Simulation summary

- RhCo4Al5 (space group P4/mmm), (110) surface, 8.1 Å film: r2SCAN density of states within about 0.2 eV of the Fermi level 0.556 states/eV per atom
- CaNiIn4 (space group Cmcm), (110) surface, 4.2 Å film: LDA (remark: doubtful) density of states within about 0.2 eV of the Fermi level 0.748 states/eV per atom
- Y3AsS2 (space group Immm), (100) slab, 7.9 Å thick layer: r2SCAN density of states within about 0.2 eV of the Fermi level 0.457 states/eV per atom
- Ga2Ag3 (space group R-3), (10-11) slab, 12.0 Å thick layer: HSE06 (remark: doubtful) density of states within about 0.2 eV of the Fermi level 0.247 states/eV per atom
- Ag4Al3 (space group Cm), (010) surface, 5.9 Å film: r2SCAN density of states within about 0.2 eV of the Fermi level 0.332 states/eV per atom
- MnFe7 (space group Cmmm), (010) surface, 3.9 Å film: PBEsol (remark: doubtful) density of states within about 0.2 eV of the Fermi level 1.133 states/eV per atom, spin polarisation near the Fermi level -29.61 %, largest spin moment on one atom 2.590 μB
- W3B2 (space group P4/mbm), (101) slab, 5.6 Å thick layer: HSE06 density of states within about 0.2 eV of the Fermi level 0.373 states/eV per atom
- Ca8PtIn2 (space group C2/m), (001) surface, 13.5 Å film: PBEsol density of states within about 0.2 eV of the Fermi level 1.061 states/eV per atom
- CrAg2O2 (space group P-3m1), (10-10) slab, 5.0 Å thick layer: PBEsol+U density of states within about 0.2 eV of the Fermi level 0.303 states/eV per atom, spin polarisation near the Fermi level 66.42 %, largest spin moment on one atom 2.838 μB
- NiAg2Sr2O2Se2 (space group I4/mmm), (100) slab, 4.0 Å thick layer: PBEsol density of states within about 0.2 eV of the Fermi level 0.284 states/eV per atom, spin polarisation near the Fermi level -53.74 %, largest spin moment on one atom 1.142 μB
- Al4Pt4Ba, (101)-oriented film, slab thickness of about 8 Å, surface indexed in the ordered cell: HISS+SOC (remark: doubtful) density of states within about 0.2 eV of the Fermi level 0.335 states/eV per atom
- Ti2Zr2CN3 (space group R3m): PBEsol density of states within about 0.2 eV of the Fermi level 0.339 states/eV per atom
- Ge3Te4 (space group C2/m), (110) surface, 11.4 Å film: LDA density of states within about 0.2 eV of the Fermi level 0.382 states/eV per atom
- Mo6Ta2Ti (space group P-31m), (11-20) slab, 7.7 Å thick layer: r2SCAN density of states within about 0.2 eV of the Fermi level 0.865 states/eV per atom
- PdHf2H2 (space group I4/mmm): r2SCAN density of states within about 0.2 eV of the Fermi level 0.646 states/eV per atom
- Fe2NiSe4 (space group C2/m), (001) slab, 15.6 Å thick layer: PBEsol density of states within about 0.2 eV of the Fermi level 0.863 states/eV per atom, spin polarisation near the Fermi level -15.76 %, largest spin moment on one atom 2.215 μB